1. 4H-silicon carbide (space group #186), (V$_{\mathrm{Si}}$–C$_{\mathrm{Si}}$) defect complex, 4H polytype, charge -1, spin 3/2, on the hexagonal site of Si and the quasi-cubic site of Si, about Cs symmetry, nucleus: Si with 4 C at 1.87 to 1.92 Å, 1.88 Å from the atom with the most spin, mean of 2 alike: PBEsol on HSE06 geometries (remark: the isotropic part lacks core polarization) A$_{iso}$(²⁹Si) 9.45 MHz, ²⁹Si anisotropic HFCC A$_{aniso}$ (A∥ = A$_{iso}$ + 2A_aniso) 0.16 MHz
2. non-crystalline Si$_{3}$N$_{4}$ with 4.3 surface NH$_{2}$ and 4.3 surface NH per square nanometer, Hf(NO3)4 adsorbed, 1.16 nm² supercell, gas pressure 10 Pa: transition-state theory on ωB97M-V//r2SCAN+rVV10 (remark: not checked against measurements; one patch of a glass that a learned potential made; the slab has a lower form) lg θ$_{eq}$ for molecular adsorption at 250 °C, with no reactions considered 0.0
3. cleavage of the Si-N bond in Si(NHSiH$_{3}$)$_{3}$-NH$_{2}$ (Si3N4 cluster model) by aqueous F⁻ in the presence of NH$_{4}$⁺, reactants plus 3 explicit H2O, preformed etchant complex conc. 1 M, associative mechanism: ωB97M-V/SMD//B3LYP-D4 (remark: this method missed its lab check) E$_{elec}$(RC) rel. to isolated reactants -38.6 kJ/mol, E$_{el}$(TS1, Si-F formation) − E$_{el}$(separated reactants) -18.7 kJ/mol, relative electronic energy of the adduct intermediate (separated reactants set to zero) -86.9 kJ/mol, electronic energy ΔE of the second TS (rupture of the Si–N bond) measured from the separated reactants -48.2 kJ/mol, electronic energy of the post-reaction complex with respect to the separated reactants -91.9 kJ/mol
4. layered Ruddlesden-Popper perovskite Sr$_{3}$Ti$_{2}$O$_{7}$, (001) film at +3% biaxial strain, space group Cmc21: DD-PBE0 on r2SCAN+rVV10 geometries (remark: not checked against measurements) computed band gap 3.99 eV